First-principles data

SrMgSc2Au4 (space group R-3m), Ti substituting for Sc, 1 in 8; MACE-MPA-0 (machine-learned potential); energy of substitution: 1.1 eV
Ti2NbZn (space group P4/mmm), vanadium incorporated on the Nb sublattice, 1 of 8 replaced; DFT (PBEsol); energy of substitution: 0.3 eV
TaMoTe4, point defect I_Te (site 2 of 4) in a sheet, 1 of 24 replaced; hybrid DFT (HSE06) (remark: doubtful: it includes the strain energy of another functional's geometry); energy of substitution: 0.0 eV
Mo2GaC MAX phase (space group P63/mmc), point defect Bi_Mo, 1 of 16 replaced; AM05 (remark: doubtful: it includes the strain energy of another functional's geometry); energy of substitution: 4.5 eV
La2AuCu2 (space group P4/mbm), point defect Cd_Cu, 1 of 12 replaced; r2SCAN+rVV10 (remark: doubtful: it includes the strain energy of another functional's geometry); energy of substitution: 0.3 eV
L12 Pt3Sn (space group Pm-3m), Re substituting for Sn, 1 in 8; OFR2 (remark: doubtful: it includes the strain energy of another functional's geometry); energy of substitution: 2.4 eV
Y4PSe2S (space group P2/m), point defect Br_S, 1 of 4 replaced; SevenNet-l3i5 (machine-learned potential); energy of substitution: 2.0 eV
NbRuCo4 (space group F-43m), Ta substituting for Nb, 1 in 4; rVV10 (remark: doubtful: it includes the strain energy of another functional's geometry); energy of substitution: -0.1 eV
Rb2SnAs2 (space group Ibam), point defect P_As, 1 of 12 replaced; r2SCAN+D3(BJ)-ATM (remark: doubtful: it includes the strain energy of another functional's geometry); energy of substitution: 0.2 eV
BaPtCu (space group P-6m2), Ga substituting for Pt, 1 in 8; r2SCAN+rVV10 (remark: doubtful); energy of substitution: 0.7 eV
BaWO4 (space group C2/c), point defect Ge_O, 1 of 16 replaced; WC (remark: doubtful: it includes the strain energy of another functional's geometry); energy of substitution: 7.4 eV
Zr3O (space group R-3c), point defect Co_Zr, 1 of 24 replaced; DFT (r2SCAN); energy of substitution: 2.1 eV
Y7Rh3 (space group P63mc), point defect Lu_Y (site 1 of 3), 1 of 28 replaced; DFT (r2SCAN); energy of substitution: -0.1 eV
Ba5Nb4O15 (space group P-3m1), Sn substituting for Nb (6-fold site), 1 in 4; N12; energy of substitution: 5.8 eV
Mg2NiCu3 (space group R-3m), point defect Ca_Mg, 1 of 8 replaced; PET-MAD-S 1.6 (machine-learned potential); energy of substitution: 0.0 eV
Y3Sc2In3N8 (space group Cm), point defect Zr_Sc (site 2 of 2), 1 of 4 replaced; PET-OMat-S+D3(BJ) (machine-learned potential); energy of substitution: 0.0 eV
TiIrZn2 (space group F-43m), Ta substituting for Ti, 1 in 8; r2SCAN+SOC; energy of substitution: 0.6 eV
Si11C (space group Pmm2), point defect As_Si (site 5 of 7), 1 of 44 replaced; SevenNet-0 (machine-learned potential); energy of substitution: -0.4 eV
RuPdP (space group F-43m), Au substituting for Pd, 1 in 8; DFT (r2SCAN); energy of substitution: 1.4 eV
TiAl3-type Pd3In, point defect Ni_Pd (site 1 of 2), 1 of 24 replaced; hybrid DFT (HSE06); energy of substitution: 0.9 eV
Ru3PtPd2Si3 (space group Pm), Pb substituting for Pt, 1 in 4; DFT (r2SCAN); energy of substitution: 3.6 eV
BaPtGa3 (space group C2/c), Cd substituting for Ga (5-fold site), 1 in 18; hybrid DFT (HSE06); energy of substitution: 0.7 eV
famatinite-type Cu3AsSe4, point defect Nb_Cu (site 2 of 2), 1 of 15 replaced; hybrid DFT (HSE06) (remark: doubtful: the run may have ended in a false, metastable or unconverged electronic or spin state); energy of substitution: 0.1 eV
Zr3SSe5 (space group P3m1), point defect Y_Zr (site 1 of 3), 1 of 12 replaced; optB88-vdW (remark: doubtful: it includes the strain energy of another functional's geometry); energy of substitution: -0.2 eV
In2Ga2P3As (space group Pm), point defect Ge_In (site 1 of 4), 1 of 8 replaced; BEEF-vdW (remark: doubtful: it includes the strain energy of another functional's geometry); energy of substitution: 1.0 eV
GeSi4 (space group I41/amd), point defect Al_Ge, 1 of 10 replaced; DFT (PBEsol); energy of substitution: 1.0 eV
AgHg2AlS4 (space group I-42m), Zn substituting for Ag, 1 in 5; DFT (r2SCAN); energy of substitution: -0.3 eV
In2Ga3Al3Sb8 (space group P1), point defect Sn_Sb (site 6 of 8), 1 of 16 replaced; DFT (PBEsol); energy of substitution: 0.5 eV
scheelite-type LuVO4 (space group I41/a), point defect Ta_Lu, 1 of 4 replaced; DFT (PBEsol); energy of substitution: 3.3 eV
Cd7Se5Te2 (space group R3m), In substituting for Cd (site 7 of 7), 1 in 21; r2SCAN+D3(BJ)-ATM; energy of substitution: 0.9 eV
InAl3P2As2 (space group P1), point defect Sb_P (next to 3 Al and 1 In), 1 of 12 replaced; DFT (r2SCAN); energy of substitution: 1.0 eV
tetragonal Cu2CdGeSe4, point defect Sn_Se, 1 of 16 replaced; MS-PBEl (remark: doubtful: it includes the strain energy of another functional's geometry); energy of substitution: 1.8 eV